Simulation summary

| Compound | Symmetry | System | Theory | Result |
|---|---|---|---|---|
| Pd7AuIn4 | P-6m2 | at 8 GPa | DFT-PBEsol | unit cell dimension a 4.463 Å; c-axis lattice parameter 11.02 Å; density ρ 12.24 g/cm^3; nearest-neighbor distance averaged over all atoms 2.632 Å; mean first-shell distance ⟨R⟩ for the Pd site 2.858 Å |
| NiZrF6 | Fm-3m | - | r2SCAN+rVV10 | incompressibility 97 GPa |